DFT results

Task: estimate the rev-vdW-DF2 result for As2S2O (C2) (remark: doubtful: the cell and its end members may not have kept one structure).
Answer: energy of mixing from As2O3 and As2S3 in the C2 structure 74.59 meV/atom